HSE06 on r2SCAN geometries predicts that a Zn atom (neighbours O at 1.90, 2.03 and 2.20 Å; H at 1.68 Å; nearest metal Zn at 2.68 Å; 1.68 Å from the defect) at an O vacancy holding one H (charge 0; as H on metal; the missing O was bonded to 2 In and 1 Zn; nearest metals In at 2.1 Å, Zn at 2.2 Å, In at 2.4 Å, Ga at 3.1 Å and Ga at 3.8 Å) in low-density non-crystalline InGaZnO4 (mass density 4.75 g/cm³) (remark: a learned potential made the glass; it may ionize in a larger cell; this form is never the stable one in HSE06) has a s-channel spin population in the atom's projector augmented-wave sphere of 0.006 electrons, a spin-up minus spin-down p occupancy of the atom's PAW sphere of 0.004 electrons and a d spin density integrated over the atom's PAW sphere of 0.003 electrons.